DFT results

1. MoCl5(ads) → MoCl4(ads) + Cl(ads) on Mo(110) at a CH3 precoverage of 7.1 nm⁻², A = 1.12 nm²: r²SCAN+rVV10//rev-vdW-DF2 (remark: the same calculation in rev-vdW-DF2 missed its lab check on clean surfaces' barriers; the layer rearranges into a higher form than its reference, and a lower one may exist; the clean surface's value is doubtful) difference in gas-referenced transition-state energy between the covered and clean surfaces (covered − clean) 4.85 eV
2. reaction Ru(C6H6)(chd)* → Ru(C6H6)* + chd* on Ru(0001) precovered with 7.5 NH per nm², 1.59 nm² cell, chd: 1,3-cyclohexadiene: RPBE//rev-vdW-DF2 (remark: the clean surface's value is doubtful; DFT didn't follow the whole path; it binds differently on the clean surface) difference in gas-referenced transition-state energy between the covered and clean surfaces (covered − clean) 1.21 eV